Computed values

Compound	Case	Method	Remark	Valence band offset (GaSe-type AlSe's edge minus the polar layer's) [eV]	Valence band edge of GaSe-type AlSe relative to the vacuum below the polar layer [eV]	Conduction band offset (GaSe-type AlSe's edge minus the polar layer's) [eV]	Conduction band edge of GaSe-type AlSe relative to the vacuum below the polar layer [eV]
monolayer GaSe-type AlSe on a polar monolayer of CuInP2Se6	√3×√3 on 1×1 cells, rotated by 30°, the polar layer strained to fit, the polar layer's dipole towards GaSe-type AlSe, which lies on its side with the Cu	HSE06 on r2SCAN+rVV10 geometries	not checked against measurements	-0.107	-6.618	0.398	-4.090